ordered Ta0.4Nb0.6 in No. 69 by LDA => electronic density of states near the Fermi level (within about 0.2 eV) 1.452 states/eV per atom
ScHf3Zr2 in No. 189 by HSE06 => electronic density of states near the Fermi level (within about 0.2 eV) 0.480 states/eV per atom
SrPdAu4 in No. 187 by SCAN+rVV10 => electronic density of states near the Fermi level (within about 0.2 eV) 0.252 states/eV per atom
ZrCu2Ga in No. 225 by SCAN+rVV10 => electronic density of states near the Fermi level (within about 0.2 eV) 0.268 states/eV per atom, average electron speed at the Fermi level 8.232 10⁵ m/s
MnFe2 in No. 63, (100) plane strained biaxially by -2.4% by LDA => electronic density of states near the Fermi level (within about 0.2 eV) 1.101 states/eV per atom
Hf3SSe2Te3 in No. 156, under biaxial strain of -4.5% in the (0001) plane, other dimensions fixed by rVV10 => electronic density of states near the Fermi level (within about 0.2 eV) 0.288 states/eV per atom, strain energy 44.66 meV per atom, average in-plane normal stress (+ tensile, − compressive) -6.112 GPa
SrPt2ZnCd in No. 119, at the lattice parameters of SrPt2ZnIn by HSE06 => electronic density of states near the Fermi level (within about 0.2 eV) 0.315 states/eV per atom
V3S2Se4 in No. 164, at the lattice parameters of Sn3S2Se4 by rVV10 => electronic density of states near the Fermi level (within about 0.2 eV) 1.281 states/eV per atom, spin polarization around the Fermi energy 85.16 %, maximum site-projected spin moment 1.443 Bohr magnetons
VC in Cmcm, on the lattice of VB by HSEsol => electronic density of states near the Fermi level (within about 0.2 eV) 0.518 states/eV per atom, average electron speed at the Fermi level 5.298 10⁵ m/s
Zr2Te in No. 194 by optPBE-vdW => electronic density of states near the Fermi level (within about 0.2 eV) 0.477 states/eV per atom
MoB3 in No. 166 by SCAN => electronic density of states near the Fermi level (within about 0.2 eV) 0.105 states/eV per atom
ordered AlZr0.5Ti0.5 in No. 99 by r²SCAN => electronic density of states near the Fermi level (within about 0.2 eV) 0.810 states/eV per atom, average electron speed at the Fermi level 3.326 10⁵ m/s, intraband plasma frequency ωp (isotropic average) 4.226 eV, unscreened plasma energy in the basal plane 4.774 eV, bare c-axis plasma frequency ωp,c 2.830 eV, direction-averaged ρλ 11.52 10⁻¹⁶ Ω m²
Pd2Cu3In3 in P-62m, on the lattice of Pd2Au3In3 by PBEsol => electronic density of states near the Fermi level (within about 0.2 eV) 0.231 states/eV per atom
GaAl3AsBi3 in P3m1 by SCAN+rVV10 => electronic density of states near the Fermi level (within about 0.2 eV) 0.059 states/eV per atom
BaRhCoP2 in No. 119, at the lattice parameters of BaRhCoAs2 by PBEsol+SOC => electronic density of states near the Fermi level (within about 0.2 eV) 0.761 states/eV per atom, maximum site-projected spin moment 0.544 Bohr magnetons, largest single-atom μ_orb (magnitude) 0.010 Bohr magnetons
Ca3InO in No. 221, under 4 GPa by rMS-RPBEl => electronic density of states near the Fermi level (within about 0.2 eV) 0.663 states/eV per atom
Nb4TaMo3 in No. 123 by r²SCAN => electronic density of states near the Fermi level (within about 0.2 eV) 0.831 states/eV per atom
InGa3P2Sb2 in No. 6, ε = -4.5% along [100], all other strain components zero by r2SCAN+SOC => electronic density of states near the Fermi level (within about 0.2 eV) 0.036 states/eV per atom, strain energy 23.05 meV per atom, uniaxial stress (tension positive) -6.674 GPa
cubic BaFeO3, under biaxial strain of +2.4% in the (111) plane, other dimensions fixed by r²SCAN => electronic density of states near the Fermi level (within about 0.2 eV) 0.139 states/eV per atom, spin polarization around the Fermi energy 71.60 %, maximum site-projected spin moment 3.467 Bohr magnetons, strain energy 16.41 meV per atom, average in-plane normal stress (+ tensile, − compressive) 8.442 GPa
SrPtGe3 in I4mm, at 5 GPa by r2SCAN+SOC => electronic density of states near the Fermi level (within about 0.2 eV) 0.290 states/eV per atom
IrSnSe4 in C2/m, +1.6% biaxial strain in the (100) plane by r2SCAN+D3(BJ) => electronic density of states near the Fermi level (within about 0.2 eV) 0.629 states/eV per atom, strain energy 5.664 meV per atom, average in-plane normal stress (+ tensile, − compressive) 2.442 GPa
TaTi3 in I4/mmm, on the lattice of TaAl3 by HSE06 => electronic density of states near the Fermi level (within about 0.2 eV) 0.991 states/eV per atom, average electron speed at the Fermi level 3.795 10⁵ m/s
CuGaAl in No. 129 by LDA => electronic density of states near the Fermi level (within about 0.2 eV) 0.274 states/eV per atom
V5Pb in No. 65 by HSE06 => electronic density of states near the Fermi level (within about 0.2 eV) 0.556 states/eV per atom
L12 CrPd3, +2.25% shear, axes [110] and [001] by LDA (remark: not the ground state) => electronic density of states near the Fermi level (within about 0.2 eV) 1.405 states/eV per atom, average electron speed at the Fermi level 2.447 10⁵ m/s, spin polarization around the Fermi energy 60.40 %, maximum site-projected spin moment 2.557 Bohr magnetons
Zr2Ir3Cd2 in No. 166 by optB88-vdW => electronic density of states near the Fermi level (within about 0.2 eV) 0.499 states/eV per atom
MgHfAgZn in No. 216 by PBEsol => electronic density of states near the Fermi level (within about 0.2 eV) 0.397 states/eV per atom, average electron speed at the Fermi level 6.452 10⁵ m/s, Voigt–Reuss–Hill shear modulus 43.95 GPa, isotropic Young's modulus in the Voigt–Reuss–Hill (VRH) scheme 115.2 GPa, second-order elastic constant C11 131.8 GPa, second-order elastic constant C12 86.52 GPa
TiCrRu5Ir in Amm2, at 12 GPa by PBEsol => electronic density of states near the Fermi level (within about 0.2 eV) 0.981 states/eV per atom
TiZnIn2 in No. 123, at the lattice parameters of ScZnIn2 by r²SCAN => electronic density of states near the Fermi level (within about 0.2 eV) 0.359 states/eV per atom
YC6 in No. 166, at the lattice parameters of CaC6 by r²SCAN => electronic density of states near the Fermi level (within about 0.2 eV) 0.217 states/eV per atom
ZrVP in No. 189, at the lattice parameters of ZrMoP by rMS-RPBEl => electronic density of states near the Fermi level (within about 0.2 eV) 0.362 states/eV per atom, spin polarization around the Fermi energy -37.56 %, maximum site-projected spin moment 1.416 Bohr magnetons
HfTiHg in No. 129 by optB88-vdW => electronic density of states near the Fermi level (within about 0.2 eV) 1.004 states/eV per atom